Computed values

1. La3MnGaSe7 (P63): r2SCAN+rVV10 average self-force constant of La 102 N/m, average self-force constant of Mn 63 N/m, average self-force constant of Ga 163 N/m, average self-force constant of Se 99 N/m
2. ZnMnIn4S8 (Cm, monoclinic): r2SCAN+rVV10 average self-force constant of Zn 104 N/m, average self-force constant of Mn 73 N/m, average self-force constant of In 156 N/m, average self-force constant of S 129 N/m
3. KLiZnO2 (C2/m): r²SCAN average self-force constant of K 48 N/m, average self-force constant of Li 97 N/m, average self-force constant of Zn 180 N/m, average self-force constant of O 148 N/m
4. CsCoF3 (C2/m): r2SCAN+U average self-force constant of Cs 43 N/m, average self-force constant of Co 199 N/m, average self-force constant of F 83 N/m
5. Ba5Gd8Zn4O21 (I4/m, tetragonal): r²SCAN average self-force constant of Ba 93 N/m, average self-force constant of Gd 238 N/m, average self-force constant of Zn 164 N/m, average self-force constant of O 133 N/m
6. Cs3SiF7 (P4/mbm, tetragonal): r²SCAN average self-force constant of Cs 36 N/m, average self-force constant of Si 622 N/m, average self-force constant of F 148 N/m
7. MgInAlS4 (I-4, tetragonal): r²SCAN average self-force constant of Mg 107 N/m, average self-force constant of In 165 N/m, average self-force constant of Al 215 N/m, average self-force constant of S 143 N/m
8. L21 Ni2NbGa: r²SCAN average self-force constant of Ni 63 N/m, average self-force constant of Nb 189 N/m, average self-force constant of Ga 131 N/m
9. Hf2Te (C2/m, monoclinic): r²SCAN average self-force constant of Hf 145 N/m, average self-force constant of Te 132 N/m
10. lead monoxide (PbO) (Pmn21, orthorhombic): r2SCAN+rVV10 average self-force constant of Pb 137 N/m, average self-force constant of O 108 N/m
11. SrAlSi (P-6m2, hexagonal): r²SCAN average self-force constant of Sr 67 N/m, average self-force constant of Al 119 N/m, average self-force constant of Si 121 N/m
12. CrTeS4 (P2/m): r2SCAN+rVV10 average self-force constant of Cr 192 N/m, average self-force constant of Te 179 N/m, average self-force constant of S 114 N/m
13. Hg2CdSeS2 (Cmc21, orthorhombic): r2SCAN+rVV10 average self-force constant of Hg 68 N/m, average self-force constant of Cd 91 N/m, average self-force constant of Se 114 N/m, average self-force constant of S 116 N/m
14. ZnPSeS2 (C2/m, monoclinic): r2SCAN+rVV10 average self-force constant of Zn 51 N/m, average self-force constant of P 352 N/m, average self-force constant of Se 134 N/m, average self-force constant of S 148 N/m
15. Zr4Fe4Si7 (I4/mmm, tetragonal): r²SCAN average self-force constant of Zr 198 N/m, average self-force constant of Fe 205 N/m, average self-force constant of Si 162 N/m
16. MnSO3 (R-3): r2SCAN+U average self-force constant of Mn 119 N/m, average self-force constant of S 677 N/m, average self-force constant of O 269 N/m
17. BaSb (P-62m, hexagonal): r2SCAN+rVV10 average self-force constant of Ba 59 N/m, average self-force constant of Sb 71 N/m
18. Rb2ThF6 (P-62m, hexagonal): r²SCAN average self-force constant of Rb 47 N/m, average self-force constant of Th 359 N/m, average self-force constant of F 81 N/m
19. MgGa2Se4 (I-4): r2SCAN+rVV10 average self-force constant of Mg 97 N/m, average self-force constant of Ga 161 N/m, average self-force constant of Se 130 N/m
20. NiRhF6 (R-3, rhombohedral): r2SCAN+U average self-force constant of Ni 216 N/m, average self-force constant of Rh 729 N/m, average self-force constant of F 149 N/m
21. CsTlI4 (P21/c, monoclinic): r2SCAN+rVV10 average self-force constant of Cs 13 N/m, average self-force constant of Tl 118 N/m, average self-force constant of I 46 N/m
22. TlGe3TaO9 (P-6c2): r²SCAN average self-force constant of Tl 20 N/m, average self-force constant of Ge 596 N/m, average self-force constant of Ta 517 N/m, average self-force constant of O 282 N/m
23. GaCr(BO3)2 (R-3, rhombohedral): r2SCAN+U average self-force constant of Ga 257 N/m, average self-force constant of Cr 368 N/m, average self-force constant of B 623 N/m, average self-force constant of O 369 N/m
24. MgCr2Se4 (Fd-3m, cubic): r²SCAN average self-force constant of Mg 97 N/m, average self-force constant of Cr 167 N/m, average self-force constant of Se 129 N/m
25. Sc(NH3)Br3 (P-1, triclinic): r2SCAN+rVV10 average self-force constant of Sc 160 N/m, average self-force constant of N 799 N/m, average self-force constant of H 263 N/m, average self-force constant of Br 65 N/m
26. C10H10CuN6O6 (P-1, triclinic): r2SCAN+rVV10 average self-force constant of Cu 219 N/m, average self-force constant of C 815 N/m, average self-force constant of O 379 N/m, average self-force constant of N 725 N/m, average self-force constant of H 228 N/m
27. potassium metathioborate (KBS2) (R-3c, rhombohedral): r²SCAN average self-force constant of K 28 N/m, average self-force constant of B 316 N/m, average self-force constant of S 196 N/m
28. Er3Cu4Si4 (Immm, orthorhombic): r²SCAN average self-force constant of Er 148 N/m, average self-force constant of Cu 93 N/m, average self-force constant of Si 150 N/m
29. SrCa5Te6 (C2/m, monoclinic): r2SCAN+rVV10 average self-force constant of Sr 76 N/m, average self-force constant of Ca 61 N/m, average self-force constant of Te 73 N/m
30. BaCu2GeS4 (P3121): r²SCAN average self-force constant of Ba 83 N/m, average self-force constant of Cu 50 N/m, average self-force constant of Ge 240 N/m, average self-force constant of S 133 N/m
31. PtGeSe4 (C2/m, monoclinic): r2SCAN+rVV10 average self-force constant of Pt 315 N/m, average self-force constant of Ge 143 N/m, average self-force constant of Se 137 N/m
32. CuPtPS2 (Cmc21, orthorhombic): r²SCAN average self-force constant of Cu 88 N/m, average self-force constant of Pt 305 N/m, average self-force constant of P 263 N/m, average self-force constant of S 184 N/m